First-principles data

Crystal & Space group & Functional & Energy of formation [eV/atom] \\
\hline
AlGa₅Sb₆ & C222 & PET-OMat-S (machine-learned potential) & -0.14 \\